Computed values

## a free-standing (110) film of 8 cation layers cut from tetragonal (P42/nmc) HfO2, indexed on a 3.6 × 3.6 × 5.2 Å cell, bare
r2SCAN+rVV10 results
remark: not checked against measurements; it may have no barrier to the lower form; only metastable
E_surf (mean of both faces): 2.16 J m⁻²
E − E(bulk monoclinic P21/c): 565.1 meV per cation
relative energy (vs. this slab's lowest-energy structure found): 143 meV per cation
size of the vacuum-level shift from one face to the other: 0.01 eV

## a free-standing (110) film of 8 cation layers cut from polar orthorhombic (Pca21) Hf0.5Zr0.5O2, polar axis c, Hf and Zr in alternate planes, at -3% biaxial strain, bare
HSE06 on r2SCAN+rVV10 geometries results
remark: not checked against measurements; it may have no barrier to the lower form; only metastable
E_surf (mean of both faces, relative to the equally strained crystal): 1.75 J m⁻²
E_rel (ref. bulk m-phase, P21/c, at zero strain): 629.1 meV per cation
size of the vacuum-level shift from one face to the other: 0.00 eV

## freestanding ZrO2 membrane with (011) faces and 8 cation layers, derived from the monoclinic P21/c polymorph, with 1 × (O replaced by 2 F) on each face per 38 Å² cell
r2SCAN+rVV10 results
remark: not checked against measurements
E_surf (mean of both faces, relative to the crystal and free HF and H2O at 0 K): 0.41 J m⁻²
E_form referenced to monoclinic P21/c bulk and free molecular HF and H2O at 0 K: 122.5 meV per cation
reaction energy ΔEr of the pristine film with HF, releasing H2O, per O replaced by 2 F (negative if favourable): -3.285 eV
size of the vacuum-level shift from one face to the other: 0.00 eV
IP − IP_bare (each from the bulk valence band edge and averaged over both faces): 1.93 eV

## IrSi (iridium monosilicide) in No. 62, (102) facet, outer planes as cut: Ir/Si/Ir/Si at depths of 0.0/0.6/0.9/1.0 Å, axes: 5.6 × 3.3 × 6.3 Å
RPBE//rev-vdW-DF2 results
remark: not checked against measurements
E_surf: 2.02 J m⁻²

## CoSi (cobalt monosilicide) in No. 198, (301) facet, outer planes as cut: Co/Co/Co/Co at depths of 0.0/0.2/0.3/0.5 Å
rev-vdW-DF2 results
remark: not checked against measurements
E_surf (at mid-range chemical potentials): 2.99 J m⁻²
E_surf (Si-poor limit): 2.77 J m⁻²
E_surf (Si-rich limit): 3.21 J m⁻²

## freestanding ZnO thin film with (10-10) orientation and 6 cation layers derived from the wurtzite structure (P63mc), 2×1 cell, with 1 NH3 taken up on each face per 34 Å² cell
one-shot HSE06 on r2SCAN+rVV10 orbitals and geometries results
remark: not checked against measurements
E_surf (mean of both faces, relative to the crystal and free NH3 at 0 K): 0.47 J m⁻²
energy relative to bulk wurtzite (P63mc) and isolated NH3 at 0 K: 82.8 meV per cation
ΔE_ads per NH3 vs. the bare slab (exothermic if negative): -1.122 eV

## isolated TiO2(100) slab of 5 cation planes built from the α-PbO2-like Pbcn phase, indexed on a 4.5 × 5.5 × 4.9 Å cell, bare
one-shot HSE06 on r2SCAN+rVV10 orbitals and geometries results
remark: not checked against measurements
E_surf (mean of both faces): 1.28 J m⁻²